ωB97M-V//ωB97X-D3(BJ) predicts that gaseous Sn(NHMe)(NEtMe) (name: (ethylmethylamido)(methylamido)tin) has a Sn 5p share of the extra electron's orbital in the relaxed anion of 87 %, a N 2p share of the extra electron's orbital in the relaxed anion of 7 % and a root-mean-square radius of the extra electron's orbital in the relaxed anion of 2.4 Å.

LAK on r2SCAN geometries gives an O atom (bonded to 1 In and 3 Zn at 1.92 to 2.16 Å) in amorphous In-Zn-O with In:Zn = 1:3 (defect-free quenched configuration #2) (remark: such values missed their lab check; a learned potential made the glass) a quadrupole coupling C_Q of ¹⁷O of -0.90 MHz.